Simulation summary

[r2SCAN+rVV10] C15H18NOP (P21): electron effective mass mn* (density of states) = 6.0 m0, electron effective density of states (Nc) at 300 K = 3.7e+20 cm^-3, energy offset of the second conduction band from the first = 0.07 eV, mh* = 5.8 m0, hole DOS effective mass = 4.9 m0, valence band effective density of states Nv at 300 K = 2.8e+20 cm^-3
[r2SCAN+rVV10] KBa2NpS5 (Immm, orthorhombic): splitting between the top valence band and the next same-spin band = 0.26 eV
[r²SCAN] YSc2Ga6 (P6/mmm, hexagonal): number of electrons in occupied 4p states per Ga atom = 2.3, band center ε_4p − EF of occupied Ga states = -3.47 eV
[r2SCAN+rVV10] AgSn3Se6 (R3): bare conduction-electron plasma energy Ep = 1.83 eV, minimum principal-axis bare plasma energy ħω_p,min = 1.17 eV, energy of the lowest plasmon mode = 16.73 eV, interband transition threshold = 0.47 eV, solar absorptance αs (opaque) = 64 %, fraction of daylight transmitted by a 10-nm-thick film = 36 %